We ran hybrid DFT (HSE06) on the H–Li complex (Hᵢ–Li_Ga) in hexagonal GaN (M_tot = 2 μ_B at q = +1, M_tot = 1 μ_B at q = 0) (remark: from an extrapolated curve; such values missed their lab check) and found that its reorganisation energy λ for q = +1, starting at the q = 0 equilibrium geometry is 0.54 eV and its Huang–Rhys factor S for relaxation in charge state +1 from the geometry of charge state 0 is 14.
We ran DFT (r2SCAN) on a vacancy of O in β-Ga2O3 (C2/m) (on the O site with 4 Ga neighbours at a mean 2.01 Å, net spin 0 μB at charge +2 and 1 μB at charge +1, in a metastable form at charge +1) (remark: one charge is never the lowest (negative U); such values missed their lab check) and found that its reorganisation energy λ for q = +2, starting at the q = +1 equilibrium geometry is 0.85 eV, its Huang–Rhys factor S for relaxation in charge state +2 from the geometry of charge state +1 is 24, its ħΩ (charge +2, +2/+1 configuration coordinate) is 27 meV and its ħΩ (charge +1, +2/+1 configuration coordinate) is 18 meV.
When an Al-on-Si substitution in hafnon (HfSiO₄) (M_tot = 2 μ_B at q = +1, M_tot = 1 μ_B at q = 0) is calculated with HISS (remark: the same atoms are lower as another defect; from an extrapolated curve; such values missed their lab check), the reorganisation energy λ for q = +1, starting at the q = 0 equilibrium geometry is 1.36 eV and the Huang–Rhys factor S for relaxation in charge state +1 from the geometry of charge state 0 is 39.
When a Be-on-Si substitution in 4H-SiC (Si(h) site, total magnetization 2 μ_B (q = 0) and 1 μ_B (q = -1)) is calculated with DD-r2SCAN (remark: the spin is unsure; from an extrapolated curve; such values missed their lab check), the reorganisation energy λ for q = 0, starting at the q = -1 equilibrium geometry is 0.34 eV and the Huang–Rhys factor S for relaxation in charge state 0 from the geometry of charge state -1 is 6.0.